According to r²SCAN+rVV10, an m-HfO2 (010) slab in vacuum (P21/c, 6 cation layers) (2 added O (peroxo) per side per 26 Å² cell) (remark: not checked against measurements) has a magnitude of the lateral cation–anion polar displacement at the film's mid-thickness of 0.058 Å and a mid-film cation–anion polar displacement (out-of-plane magnitude) of 0.000 Å.